Simulation summary

LaYCr2O8 in I-4m2 | r2SCAN+U | formation energy: -2.77 eV/atom
L21 Pd2HfIn | r²SCAN | formation energy: -0.74 eV/atom